Calculated properties

crystal, system, theory, remark, free-surface segregation energy from a substitutional site in bulk Cu (negative if bound) (solute at its most stable site on either fracture surface) [eV]
Mn at the Σ11 (113)[1-10] symmetric tilt grain boundary in fcc Cu, one solute atom per 0.85 nm², r2SCAN, not checked against measurements, -0.16